Computed values

* MFM capacitor at 0 V (ferroelectric: Pca21 Hf$_{0.5}$Zr$_{0.5}$O$_2$ (111), both electrodes: Rh (111)), 6 cation planes thick, ordered alloy, fcc Rh strained to fit the film, abrupt single-domain model, polarization counted from cubic fluorite, with 1 O removed for each outermost cation at its top interface, at the top electrode: RPBE on r2SCAN+rVV10 geometries (remark: the same calculation in r2SCAN+rVV10 missed its lab check; includes any change in the interface's bonding) Δφ$_{Bn}$ on switching P from pointing toward the electrode to pointing away from it 0.26 eV
* short-circuited TiN(111)/Pca2_1-Hf$_{0.5}$Zr$_{0.5}$O$_2$(001)/TiN(111) heterostructure with each electrode terminated by its Ti plane, 8 cation planes thick, ordered alloy, rock-salt TiN strained to fit the film, abrupt single-domain model, polarization counted from cubic fluorite, with 1/2 O removed and 1/2 F added for each outermost cation at its top interface, at the bottom electrode: PBEsol on r2SCAN+rVV10 geometries (remark: the same calculation in r2SCAN+rVV10 missed its lab check; includes any change in the interface's bonding) Δφ$_{Bn}$ on switching P from pointing toward the electrode to pointing away from it 0.42 eV